Calculated properties

## SiO adsorbed on Si-terminated CoSi2(111)
optB88-vdW//rev-vdW-DF2 results
remark: the same calculation in rev-vdW-DF2 missed its lab check
adsorption energy (negative if bound): -2.36 eV
formation energy (against H2O(g), SiH4(g) and H2(g)): -1.13 eV